DFT results

| Compound | Space group | System | Functional | Remark | Result |
|---|---|---|---|---|---|
| tetragonal ordered Ca0.5Sr0.5ZrO3 | No. 123 | - | GGA-PBE | - | mean atomic volume 14 Å^3/atom |
| Sn3PbO4 | - | 2D form, uniaxially strained in-plane by -1.6%, normal to a shortest lattice vector | HSE06@PBE | doubtful | electron affinity (EA) 2.5 eV |
| orthorhombic NbAlCoNi | No. 47 | cell parameters taken from NbRuCoNi | GGA-PBEsol | - | lowest optical phonon frequency at Γ (imaginary shown as negative) 120.4 cm^-1 |
| rhombohedral ScBN2 | No. 160 | - | r2SCAN+SOC | doubtful | harmonic mean of the directional hole effective masses 0.723 m_0 |
| MgTiGeO5 | Amm2 | - | HSEsol | - | calculated direct gap Eg,dir 4.563 eV |
| GeSi3O8 | C2/m | - | GGA-PBE | doubtful: it includes the strain energy of another functional's geometry | formation energy -2.3 eV atom⁻¹ |
| hexagonal InAlO3 | No. 194 | +0.75% isotropic strain within the (0001) plane | r²SCAN | - | mean atomic volume 11 Å^3/atom |
| tetragonal WPt3 | No. 139 | -0.75% isotropic strain within the (001) plane | GGA-PBE | - | lowest optical phonon frequency at Γ (imaginary shown as negative) 103.0 cm^-1 |